- In-site Fe near the a-HfO2/a-In3GaZn2O8 interface, interface 2, depth 0.7 Å into a-In3GaZn2O8, 6 oxygen neighbors: DFT-HSE06 (remark: one site in one model; this method missed its lab check) isotropic Fe-57 hyperfine coupling of the atom with the most spin (charge state 0) -22.9 MHz